First-principles data

PBE0-D3(BJ)//ωB97X-D3(BJ) run on the gas-phase dissociative ionization e⁻ + V(O)H3 → VH3 + O⁺ + 2 e⁻ (remark: not checked against measurements) finished: thermochemical threshold energy at 0 K = 19.68 eV
harmonic transition-state theory on optB88-vdW//rev-vdW-DF2 run on CH4* decomposition into CH3* and H* on molybdenum (110) precovered with 5.3 CH3 nm⁻², 1.12 nm² surface supercell (remark: the same calculation in rev-vdW-DF2 missed its lab check on clean surfaces' barriers; the barrier may be too high, as the path starts above the reactants' lowest state) finished: log10 of the forward rate constant in s⁻¹ (200 °C) = 0.8, log10 of the forward rate constant in s⁻¹ (300 °C) = 2.4, log10 of the forward rate constant in s⁻¹ (400 °C) = 3.6, log10 of the backward rate constant in s⁻¹ (300 °C, per site at unit coverages) = 4.9, log10 of the reaction probability per collision from the gas (300 °C, if the layer doesn't block it) = -8.7
RPBE-D3(0) on r2SCAN+rVV10 geometries run on individual P atom on a suspended single-layer h-BN membrane with an isolated nitrogen monovacancy, the relaxed defect's two sides differ, and one is called the upper (remark: barely checked against measurements) finished: binding energy (at its deepest site, against the free atom, positive if bound) = 6.82 eV, energy relative to an adatom on the pristine sheet (at its deepest site) = -6.68 eV
HSE06 ΔSCF on r2SCAN geometries run on IGZO (No. 10), vacancy on the Ga sublattice, Ga and Zn ordered in rows, charge -3, atom: Ga with 5 O at 1.86 to 2.02 Å, 3.0 Å from the defect (remark: such values missed their lab check, which had only other elements) finished: core-level Ga 2p binding-energy shift (relative to the perfect crystal) = -1.46 eV
RPBE//rev-vdW-DF2 run on CHCH(O)CHCHC(a) → CCHCHCHO(a) + CH(a) on the tungsten (110) surface (remark: not checked against measurements) finished: reaction energy (each species adsorbed separately) = -1.11 eV
r2SCAN molecular dynamics run on bare α-Al2O3(1-102), recoil ejection of Al from the surface, kick along the outward normal to the Al atom, which has 5 Al-O bonds to the surface and lies 0.41 Å below the highest atom, 1.22 nm² cell at 0 K, one trajectory after a recoil of 19.8 eV finished: kinetic energy of the Al along the normal (at 42.14 fs) = 5.01 eV, kinetic energy of the Al along the normal (at 51.17 fs) = 4.05 eV, kinetic energy of the Al along the normal (at 61.05 fs) = 3.29 eV, kinetic energy of the Al along the normal (at 71.77 fs) = 2.74 eV, kinetic energy of the Al along the normal (at 83.26 fs) = 2.36 eV
ωB97M-V without VV10//ωB97X-D3(BJ) run on gaseous IrOI, name: iodooxoiridium (remark: not checked against measurements; a ground state's spin is unsure; spin-contaminated) finished: mean static electronic polarizability = 11.8 Å³
harmonic transition-state theory on optB88-vdW//rev-vdW-DF2 run on formation of acac_ads and H_ads from Hacac_ads on the Pt(111) slab, Hacac: acetylacetone (enol), acac: acetylacetonate (remark: the same calculation in rev-vdW-DF2 missed its lab check on barriers) finished: log10 of the forward rate constant in s⁻¹ (200 °C) = 9.5, log10 of the forward rate constant in s⁻¹ (300 °C) = 10.4, log10 of the forward rate constant in s⁻¹ (400 °C) = 11.0, log10 of the backward rate constant in s⁻¹ (300 °C, per site at unit coverages) = 11.7, log10 of the reaction probability per collision from the gas (300 °C) = 0.0
binary-encounter-Bethe (BEB) theory on Hartree-Fock orbitals with an ωB97M-V threshold run on gaseous PF3, name: phosphorus trifluoride (remark: not checked against measurements) finished: peak total electron-impact ionization cross section = 5.19 Å², electron energy at the peak of the ionization cross section = 113 eV
LC-ωPBE-D3(BJ)/SMD//B3LYP-D4 run on reaction Si(NH2)2(SiH3)(NHSiH3) + H2O → SiH3(NH2) + Si(OH)(NH2)2(SiH3) in aqueous solution, 1 mol dm⁻³ in pure water, undissociated forms, no explicit solvent (remark: checked against only a few measurements) finished: Gibbs energy of reaction at 25 °C = -34.8 kJ/mol
CCSD(T)//PBE0-D3(BJ) run on the gas-phase reaction MoCp(allyl)(CO)2 + NH3 → Mo(allyl)(NH2)(CO)2 + CpH (remark: not checked against measurements; the barrier from the reactants' complex may be much higher) finished: activation enthalpy at 298 K (one step, from separated reactants) = 223.0 kJ/mol
r2SCAN+rVV10 run on Al-substituted rutile TiO2 (16-f.u. supercell, 2 Al_Ti, 1 oxygen vacancy), lowest arrangement found, (101) film clamped to the lattice of IrO2, space group Cm, the ideal rutile cell's axes (remark: not checked against measurements; the rutile cell can't hold a distortion that may lower it; functionals give different space groups; for one orientation of the dopants) finished: lattice constant a = 4.619 Å, lattice constant b = 4.474 Å, lattice constant c = 2.949 Å, volume per formula unit = 30.46 Å³, largest deviation of a cell angle from 90° = 1.0 degrees
r²SCAN run on copper (No. 225), cleavage through a sheet of interstitial F in the (111) plane, Γ_F = 4.52 nm⁻² (1 per 4 primitive 2D cells), cell charge q = 0, cleaved between atomic planes spaced by 2.06 Å finished: rigid separation energy (rigidly separated, far apart) = 1.230 J/m²
GGA-PBEsol run on F at the Σ11 (113)[1-10] symmetric tilt grain boundary of fcc Rh, areal solute density 1/0.84 nm⁻² (remark: only its sign in r2SCAN was checked against measurements) finished: Rice-Wang change in the work of separation per solute atom (negative if embrittling) (solute left where the cleavage finds it) = -2.68 eV
r2SCAN+rVV10 run on free-standing (-111) slab of monoclinic (P21/c) ZrO2 with 5 cation layers, +1.5% in-plane biaxial strain, unpassivated (remark: not checked against measurements) finished: in-plane stress along the cell's 6.86 Å edge (of the equally strained bulk crystal, positive if tensile) = 4.94 GPa, in-plane stress perpendicular to the cell's 6.86 Å edge (of the equally strained bulk crystal, positive if tensile) = 6.03 GPa, in-plane shear stress magnitude along the cell's 6.86 Å edge (of the equally strained bulk crystal) = 0.76 GPa, surface stress along the cell's 6.86 Å edge (positive if tensile) = 3.96 N/m, surface stress perpendicular to the cell's 6.86 Å edge (positive if tensile) = 2.24 N/m, magnitude of the shear surface stress along the cell's 6.86 Å edge = 0.07 N/m
ωB97X-D3(BJ) run on gaseous SnMeBr⁻, doublet, anion of: bromo(methyl)tin finished: zero-point energy = 0.962 eV, lowest harmonic wavenumber = 120 cm-1, highest harmonic wavenumber = 3123 cm-1
optB88-vdW//rev-vdW-DF2 run on the reaction Al(C2H5)Cl* → Al(C2H5)* + Cl* on Al-terminated θ-CuAl2(001) (remark: this method puts whole depositions too far uphill) finished: reaction energy (each species adsorbed separately) = 0.32 eV
GGA-PBEsol run on titanium disilicide (No. 70), Hf dopant on a Ti site, lattice parameters ordered a < b < c (remark: not checked against measurements) finished: formation energy relative to that of Hf's most stable site (extreme Ti-rich limit, where a native defect costs no energy) = 0.00 eV, formation energy relative to that of Hf's most stable site (extreme Si-rich limit, where a native defect costs no energy) = 0.00 eV, formation energy relative to that of Hf's most stable site (chemical potentials midway between their two extremes) = 0.00 eV
ωB97M-V//ωB97X-D3(BJ) run on the gas-phase dissociation AlMe3(CO)⁻ → AlMe3⁻ + CO (remark: not checked against measurements) finished: dissociation energy at 0 K = 0.96 eV
r²SCAN run on amorphous Ga2O3, O atom (bonded to 4 Ga; 2.67 Å from the defect) at an O vacancy holding one H (charge +1; as H on metal; the missing O was bonded to 3 Ga; nearest metals Ga at 1.7 Å, Ga at 2.0 Å, Ga at 2.0 Å, Ga at 2.9 Å and Ga at 3.1 Å) (remark: not checked against measurements; a learned potential made the glass; without the cell's charged background, about 0.2 eV higher per unit of positive charge; with the core hole its sign may differ) finished: initial-state O 1s binding-energy shift (relative to its element's mean in the defect-free film) = 0.09 eV, initial-state O 1s binding-energy shift (relative to the same atom without the defect) = 0.05 eV
DD-RSH-CAM run on PZT 50/50 (No. 160), Al dopant on a Ti site (remark: a lower state may be missing; a further charge may be stable; this method missed its lab check) finished: highest stable charge = 1 e, lowest stable charge = -1 e
LAK on r2SCAN geometries run on Sb-doped 3C-SiC (F-43m) with 6.25% of the C sites substituted (3.0×10²¹ cm⁻³), periodically doped with neutral impurities, r2SCAN cell parameters from before doping, excluding SOC (remark: the same calculation in HSE06 missed its lab check) finished: computed change in the band gap (undoped host with as many electrons in jellium) = -0.103 eV, optical effective mass (undoped host with as many electrons in jellium) = 0.414 m_e, unscreened plasma energy (undoped host with as many electrons in jellium) = 3.17 eV
PBE0-D3(BJ) on r2SCAN+rVV10 geometries run on amorphous SiOCN with 11% H (modelled as Si40O40N18C10H14), reaction Si-C + H2O → Si-OH + H-C of one molecule with one Si-C bond, at one 1.98 Å bond picked for a low transition state, with the attacked Si bonded to 3 O and 1 C, and the leaving C to 2 H and 2 Si at angles of 101°, 102° and 140° to the bond (remark: the same calculation in r2SCAN+rVV10 missed its lab check on reaction energies; the glass is a bond-switching model) finished: reaction energy (from the free gas and the empty glass, negative if favourable) = -3.19 eV
r²SCAN run on amorphous mixed oxide of indium, gallium and zinc in the atomic proportions 2:1:1, Zn atom (neighbours O at 1.89, 1.90 and 1.97 Å; nearest metal In at 2.97 Å; 1.92 Å from the defect) at an O vacancy (charge +1; the missing O was bonded to 3 In and 1 Zn; nearest metals Zn at 1.9 Å, In at 2.0 Å, In at 2.4 Å, In at 2.7 Å and Zn at 3.5 Å) (remark: not checked against measurements; a learned potential made the glass; the isotropic part lacks core polarization; this form is never the stable one in HSE06) finished: isotropic ⁶⁷Zn hyperfine coupling = 44.9 MHz, principal ⁶⁷Zn hyperfine value (smallest in size) = 37.1 MHz, principal ⁶⁷Zn hyperfine value (middle in size) = 39.2 MHz, principal ⁶⁷Zn hyperfine value (largest in size) = 58.4 MHz
transition-state theory on ωB97M-V//r2SCAN+rVV10 run on amorphous SiO2 with 4.1 OH per nm², reaction O-H* + acetone → O-(acetone·H)*, 1.45 nm² cell, gas at 10 Pa (remark: r2SCAN+rVV10 missed its lab check on sticking probabilities; one patch of a glass that a learned potential made; the slab has a lower form) finished: Arrhenius activation energy of the reaction from the adsorbed state (250 °C) = 1.49 eV, log10 of the rate constant of the reaction from the adsorbed state in s⁻¹ (250 °C) = -2.6, log10 of the reverse rate constant in s⁻¹ (250 °C) = 4.2, log10 of the forward rate per site in s⁻¹, ignoring the reverse reaction (250 °C) = -5.7
PBEsol ΔSCF on r2SCAN+rVV10 geometries run on Si(100)-(2×1), with one Cl on each dimer atom, surface Cl atom (bonded to Mo of the adsorbate; 2.4 Å above the adsorbate-free surface's top heavy atom) beside reacted MoO2Cl2 (turned into Cl3MoO2 (with Cl from the slab, on Si)), coverage 0.85 per nm² (remark: its lab check passed, but had no case like this; other products may be lower; less sure, as electrons probably drifted into a level that the hole pulls down) finished: core-level Cl 2p3/2 binding energy (from the vacuum level of the adsorbate-free surface, calibrated to one measured line) = 204.07 eV
ωB97M-V without VV10//ωB97X-D3(BJ) run on gaseous AlF2, name: aluminium difluoride finished: dipole moment = 2.02 D
HSE06 on r2SCAN geometries run on amorphous mixed oxide of indium, gallium and zinc in the atomic proportions 10:1:1, H atom (neighbours Zn at 1.82 Å (which has 5 O), In at 1.97 Å (5 O), In at 2.11 Å (6 O); nearest O at 2.44 and 2.49 Å) at interstitial H (charge -1; as H on metal; nearest metals Zn at 1.8 Å, In at 2.0 Å, In at 2.1 Å, Zn at 3.2 Å and In at 3.3 Å) (remark: such values missed their lab check, which had only other elements; a learned potential made the glass; usually not the lowest form at this charge) finished: quadrupole coupling C_Q of ²H = 0.042 MHz, field-gradient asymmetry η = 0.70
RPBE//r2SCAN+rVV10 run on bare monoclinic HfO2(-111), reaction Hf* + 2 GaCl3(g) → [2 Ga in Hf's place, with 2 Cl adsorbed]* + HfCl4(g) at a top Hf atom (originally bonded to 6 O), 1.31 nm² cell (remark: not checked against measurements) finished: reaction energy of the conversion = 0.27 eV
LDA run on wurtzite Al0.67Sc0.33N with 8.33% La on the cation sublattice, (0001) layer biaxially strained by -1%, one quasi-random Al28Sc16La4N48 structure, one polar domain (remark: not checked against measurements) finished: elastic constant C11 = 256 GPa, elastic constant C12 = 147 GPa, elastic constant C13 = 127 GPa, elastic constant C33 = 218 GPa, elastic constant C44 = 73 GPa
PBE0-D3(BJ) run on gaseous GaPhCl2 finished: dipole moment = 3.60 D, HOMO energy = -7.87 eV, computed HOMO-LUMO gap = 6.08 eV, zero-point energy = 245.5 kJ/mol, standard entropy at 298 K = 404 J/(mol K), harmonic wavenumber of the strongest infrared band = 434 cm-1
r2SCAN + T-matrix run on boron nitride (No. 216), O interstitial defect, neutral charge state (remark: not checked against measurements) finished: resonant phonon-scattering frequency = 7.7 THz